r2SCAN shifted to the HSE06 gap gives V2PuRb3O8 (P-3m1) an index of refraction at 589 nm for light polarized perpendicular to the c-axis of 2.09 and a real part of the refractive index for E ∥ c at 589 nm of 2.01.

r2SCAN+U gives V12O29 (P-1) a VB effective density of states at room temperature of 1.2e+20 cm^-3, a VB1–VB2 splitting in the spin channel of the VBM of 0.06 eV and an energy distance to the opposite-spin VBM of 1.68 eV.

r2SCAN meta-GGA predicts that RuW5V6 (Immm) has a worst-axis ρ0λ of 9.51 ×10⁻¹⁶ Ω m².

r2SCAN+rVV10 predicts that SnZnCu2TeSe3 (Cm) has a 11 component of the elastic stiffness tensor in Voigt notation of 107 GPa, a 12 component of the elastic stiffness tensor in Voigt notation of 32.5 GPa, a 13 component of the elastic stiffness tensor in Voigt notation of 53.4 GPa, a 22 component of the elastic stiffness tensor in Voigt notation of 102 GPa, a 23 component of the elastic stiffness tensor in Voigt notation of 53.3 GPa and a 33 component of the elastic stiffness tensor in Voigt notation of 85.3 GPa.

r2SCAN meta-GGA gives InRhGd (P-62m) a wavelength of the reflectance dip of 690 nm and a reflectivity at the dip of 48 %.

r2SCAN meta-GGA gives Co9MgLa2 (R3m) a D_calc of 7.69 g/cm3.

r2SCAN meta-GGA gives Pd5NiTi6 (C2/m) a cell volume per atom of 15.1 Å^3/atom.

r2SCAN meta-GGA gives Sn3In2Ba2 (C2/m) a color coordinate L* of 81, an a* (CIELAB colour) of 0.00, a yellowness (b*) of -1 and a chroma (C*ab) of 1.

r2SCAN+rVV10 predicts that ScCeSb (I4/mmm) has a ħω_p (intraband, unscreened) of 2.18 eV, a minimum unscreened plasma energy over polarizations of 1.50 eV, an energy of the lowest plasmon mode of 14.09 eV, a fraction of incident sunlight absorbed by an opaque specimen of 59 %, a VLT (10 nm film) of 45 % and a spectral width of the indefinite-permittivity range of 0.00 eV.

r2SCAN meta-GGA predicts that RhNi2P (Cmcm) has a worst-axis ρ0λ of 15.4 ×10⁻¹⁶ Ω m².

r2SCAN meta-GGA gives BiO2 (R3m) an average atomic basin volume of bismuth from Bader analysis of 15.3 Å^3 and an average atomic basin volume of oxygen from Bader analysis of 13.4 Å^3.

r2SCAN meta-GGA gives NiFe2Zr8 (C2/m) an unscreened plasma frequency of 1.88 eV, an RMS Fermi velocity of 1.72 ×10⁵ m/s, a ρ0 × λ of 26.6 ×10⁻¹⁶ Ω m², a minimum plasma frequency of 1.55 eV, a plasma frequency along the direction where it is highest of 2.22 eV and a resistivity × MFP along the best axis of 20.7 ×10⁻¹⁶ Ω m².

r2SCAN meta-GGA predicts that NbIrMgO6 (P4_2nm) has a 11 component of the elastic stiffness tensor in Voigt notation of 250 GPa, a 12 component of the elastic stiffness tensor in Voigt notation of 173 GPa, a 13 component of the elastic stiffness tensor in Voigt notation of 141 GPa, a 33 component of the elastic stiffness tensor in Voigt notation of 341 GPa, a 44 component of the elastic stiffness tensor in Voigt notation of 97.6 GPa and a 66 component of the elastic stiffness tensor in Voigt notation of 185 GPa.

r2SCAN meta-GGA gives Cu3Te2Se (Imm2) a K0 of 66 GPa.

r2SCAN meta-GGA gives Ni10ZrCa (Pmmm) a Js of 0.29 T and a spin polarization at the Fermi level of -48 %.

r2SCAN meta-GGA predicts that Pd8Ca2As (Amm2) has an optical absorption per unit volume of a small spherical particle in water between 400 and 700 nm of 20 μm²/μm³ and an optical absorption per unit volume of a small spherical particle in water between 700 and 1350 nm of 4.7 μm²/μm³.